DFT results

Compound; System; Method; Length of the Ta–H bond that is cleaved in the reaction [Å]; Mayer bond order for the tantalum–hydrogen bond that undergoes cleavage in the reaction; Length of the H–I bond that is cleaved in the reaction [Å]; Mayer bond order for the hydrogen–iodine bond that undergoes cleavage in the reaction; r(Ta–I) for the bond made in the reaction [Å]; Bond order (Mayer) of the Ta–I bond formed on going from reactants to products
reactant complex of the gas-phase protolysis TaH2Cp2I + HI → TaHCp2I2 + H2; singlet state; ωB97X-D3(BJ); 1.74; 0.86; 1.64; 0.87; 4.84; 0.00